First-principles data

| formula | space group | theory | result |
|---|---|---|---|
| orthorhombic ZrTiTe | Pnma | r²SCAN | ρλ along the worst axis 38.5 ×10⁻¹⁶ Ω m² |
| MoNi12In3 | P4/mmm | r²SCAN | ρλ along the worst axis 68.3 ×10⁻¹⁶ Ω m²; transport spin polarisation 19 % |